With optB88-vdW, we obtain for NbAu intermetallic [P4/mmm] (+1% (001) biaxial strain) a calculated band-gap energy of 0.0 eV.
Calculations on Hf2Sn2S7Se [P3m1] with LDA yield a calculated E_g (direct) of 1.140 eV.
Calculations on FeCo2Ni2 intermetallic [R3m] (+0.75% (0001) biaxial strain) with HSEsol yield a calculated band-gap energy of 0.0 eV.
Calculations on ScSb3Se4TeS [Pm] (P = 3 GPa) with HSE06+D3 yield a longest Sc bond length in the first coordination shell of 2.747 angstrom and a relative change in volume ΔV/V_0 of -8.789 %.
With r2SCAN+D4, we obtain for B6NP5 [Pmm2] (-1.5% (001) biaxial strain) (remark: doubtful) an average electron effective mass of 0.36 m₀.
Calculations on the calcium cobalt nickel germanide CaCoNiGe2 [I-4m2] (-3% (001) biaxial strain, out-of-plane dimension fixed) with PBEsol yield a net magnetic moment μ of 0.0 μB per atom.
Calculations on Ti3NbMn4 intermetallic [C2/m] with HSE06 yield a calculated band-gap energy of 0.0 eV.
Calculations on Ag4Hf2Se5S [Pm] with PBEsol (remark: doubtful) yield an orientationally averaged effective hole mass (harmonic average) of 0.464 m₀.
Calculations on NbCo6Ag5 intermetallic [Cmmm] with WC yield a density of states within about 0.4 eV of the Fermi energy of 1.227 states/eV per atom, a spin polarisation in the vicinity of the Fermi level of -67.75 % and a maximum site-projected spin moment of 1.331 μ_B.
Calculations on Ge4SPoTe2 [Fmm2] with MN15 (remark: doubtful) yield a calculated E_g (direct) of 1.823 eV.
With WC, we obtain for Ti6ScInN2 [P4/mmm] a calculated band-gap energy of 0.0 eV.
With AM05, we obtain for CaS2O7 [P-1] (remark: doubtful: it includes the strain energy of another functional's geometry) a formation energy from the elements of -1.7 eV atom⁻¹.
Calculations on the lithium hafnium iridium silicide LiHfIrSi [F-43m] with LDA yield a V/N of 14 Å^3/atom.
With HSE06, we obtain for the lithium lutetium scandium telluride Li4LuSc3Te8 [C2/m] a formation energy from the elements of -1.4 eV atom⁻¹.
Calculations on CoPt2Zn intermetallic [P4mm] with mBEEF yield a net magnetic moment μ of 0.5 μB per atom.
Calculations on SrAu2GeS2Se2 [P2_12_12] with HSE06 yield a calculated E_g (direct) of 2.041 eV.